DFT results

compound; space group; case; lab value; functional; remark; result
CrRh3; Pmmn, #59; -; -; DFT (PBEsol); -; density of states within about 0.2 eV of the Fermi energy 1.063 states/eV per atom
Ba2AgCd4Al3; P-4m2; -; -; DFT-LDA; -; density of states within about 0.2 eV of the Fermi energy 0.506 states/eV per atom
B2 PbTe; -; -; -; DFT-LDA; -; "density of states within about 0.2 eV of the Fermi energy 0.641 states/eV per atom; avg. Fermi velocity vF 7.053 10⁵ m/s"
Hf4Ru3Zn; P4/mmm, #123; external pressure of 8 GPa; -; DFT (PBEsol); -; density of states within about 0.2 eV of the Fermi energy 0.263 states/eV per atom
Mg2NiAl; P63/mmc, #194; uniaxial [1-100] strain of -1.5%; -; DFT-LDA; -; density of states within about 0.2 eV of the Fermi energy 0.328 states/eV per atom
VHg; P21/m, #11; -; -; WC; doubtful; density of states within about 0.2 eV of the Fermi energy 1.028 states/eV per atom
AuCu6In; P-6m2, #187; -; -; MGGAC; -; density of states within about 0.2 eV of the Fermi energy 0.213 states/eV per atom
LuSc2ZnN; P4/mmm, #123; -; -; LDA+U+SOC; -; density of states within about 0.2 eV of the Fermi energy 0.881 states/eV per atom
VMnCoPt; Pmmm, #47; -; -; r2SCAN meta-GGA; doubtful; "density of states within about 0.2 eV of the Fermi energy 0.552 states/eV per atom; avg. Fermi velocity vF 3.568 10⁵ m/s; spin polarization around the Fermi energy -79.69 %; largest local magnetic moment (spin contribution) 3.511 μ_B; atomic orbital magnetic moment (most magnetic element) 0.019 μ_B"
SnInO4; I-4m2; -3.6% biaxial strain in the (110) plane; -; r2SCAN+rVV10; -; density of states within about 0.2 eV of the Fermi energy 1.064 states/eV per atom
FeSn; P6/mmm, #191; -; ordered moment 1.5 μB (hexagonal, for Fe, neutron diffraction); MS2; -; "density of states within about 0.2 eV of the Fermi energy 0.617 states/eV per atom; spin polarization around the Fermi energy -4.50 %; largest local magnetic moment (spin contribution) 2.008 μ_B"
Ta2MnNi; P4/mmm, #123; -; -; PBEsol+SOC; -; density of states within about 0.2 eV of the Fermi energy 0.949 states/eV per atom